At the r²SCAN+rVV10 level, P42/nmc tetragonal Hf0.5Zr0.5O2, Ba on 6.25% of cation sites, compensating O vacancies on 3.12% of O sites (epitaxial constraint: polar phase (001), biaxial strain +2%, orientation of lowest energy for this phase, 1 SQS, Hf15Zr15Ba2O62) (remark: this method missed its lab check; the tetragonal cell is distorted, and is tetragonal only on average) shows an energy referenced to the polar Pca21 film of 5.4 meV per formula unit.
According to r²SCAN+rVV10, Ce-doped t-Hf0.5Zr0.5O2 (P42/nmc, 12.5% Ce on cation sites) (epitaxial constraint: polar phase (111), biaxial strain -2%, orientation of lowest energy for this phase, 1 SQS, Hf14Zr14Ce4O64) (remark: this method missed its lab check; the tetragonal cell is distorted, and is tetragonal only on average) has an energy referenced to the polar Pca21 film of 9.6 meV per formula unit.
At the DFT-LDA level, vacancy-compensated Sc-doped Pca2₁ HfO2, Sc on 6.25% of cation sites and vacancies on 1.56% of O sites (epitaxial constraint: polar phase (111), biaxial strain -1%, orientation of lowest energy for this phase, 1 SQS, Hf30Sc2O63) (remark: not checked against measurements) shows an energy referenced to the polar Pca21 film of -0.6 meV per formula unit.
At the GGA-PBEsol level, tetragonal (P42/nmc) ZrO2 with Lu on 6.25% of the cation sites and compensating vacancies on 1.56% of the O sites (clamped to the polar phase's (111) plane at -2% biaxial strain, in its own lowest orientation, one quasi-random Zr30Lu2O63 cell) (remark: the same calculation in r2SCAN+rVV10 missed its lab check) shows an energy referenced to the polar Pca21 film of -13.1 meV per formula unit.
At the r²SCAN+rVV10 level, vacancy-compensated In-doped ZrO2 in the antipolar Pbca structure, 6.25% In on cation sites, 1.56% V_O on O sites (epitaxial constraint: polar phase (111), biaxial strain +2%, orientation of lowest energy for this phase, 1 SQS, Zr30In2O63) (remark: not checked against measurements) shows an energy referenced to the polar Pca21 film of -1.4 meV per formula unit.
According to r²SCAN, monoclinic (P21/c) HfO2 with Sn on 6.25% of the cation sites (clamped to the polar phase's (001) plane at -2% biaxial strain, in its own lowest orientation, one quasi-random Hf30Sn2O64 cell) (remark: not checked against measurements) has an energy referenced to the polar Pca21 film of -48.9 meV per formula unit.
At the DFT-LDA level, P42/nmc tetragonal Hf0.5Zr0.5O2, Sr on 3.12% of cation sites, compensating O vacancies on 1.56% of O sites (epitaxial constraint: polar phase (111), biaxial strain +1%, orientation of lowest energy for this phase, 1 SQS, Zr16Hf15SrO63) (remark: the same calculation in r2SCAN+rVV10 missed its lab check) shows an energy referenced to the polar Pca21 film of 21.3 meV per formula unit.
According to GGA-PBEsol, antipolar orthorhombic (Pbca) ZrO2 with Ga on 6.25% of the cation sites and compensating vacancies on 1.56% of the O sites (clamped to the polar phase's (001) plane at -1% biaxial strain, in its own lowest orientation, one quasi-random Zr30Ga2O63 cell) (remark: not checked against measurements) has an energy referenced to the polar Pca21 film of -0.9 meV per formula unit.
At the GGA-PBEsol level, Al-doped monoclinic HfO2 (P21/c) with Al on 12.5% of cation sites and charge-compensating vacancies on 3.12% of O sites (epitaxial constraint: polar phase (001), biaxial strain +2%, orientation of lowest energy for this phase, 1 SQS, Hf28Al4O62) (remark: not checked against measurements; a more distorted form of the stress-free polar phase is lower) shows an energy referenced to the polar Pca21 film of -80.8 meV per formula unit.
According to r²SCAN, Ce-substituted Pca2₁ ZrO2, 6.25% of cation sites (epitaxial constraint: polar phase (111), biaxial strain +1%, orientation of lowest energy for this phase, 1 SQS, Zr30Ce2O64) (remark: not checked against measurements) has an energy referenced to the polar Pca21 film of 0.0 meV per formula unit.
According to DFT-LDA, vacancy-compensated Y-doped HfO2 in the antipolar Pbca structure, 6.25% Y on cation sites, 1.56% V_O on O sites (epitaxial constraint: polar phase (111), biaxial strain -1%, orientation of lowest energy for this phase, 1 SQS, Hf30Y2O63) (remark: not checked against measurements) has an energy referenced to the polar Pca21 film of -10.7 meV per formula unit.
According to GGA-PBEsol, polar orthorhombic (Pca21) ZrO2 with La on 6.25% of the cation sites and compensating vacancies on 1.56% of the O sites (clamped to the polar phase's (111) plane at +2% biaxial strain, in its own lowest orientation, one quasi-random Zr30La2O63 cell) (remark: not checked against measurements) has an energy referenced to the polar Pca21 film of 0.0 meV per formula unit.